{"formula": "TiCrC2", "sg": "No. 166", "case": "-0.8% biaxial strain in the (0001) plane", "xc": "PBEsol", "strain perpendicular to the (0001) plane [%]": 0.494}